Calculated properties

cobalt (Co) (Fd-3m); PBEsol (remark: doubtful: it includes the strain energy of another functional's geometry); energy relative to the hcp structure 252.7 meV/atom
omega-phase titanium; WC (remark: doubtful: it includes the strain energy of another functional's geometry); energy relative to the hcp structure -12.97 meV/atom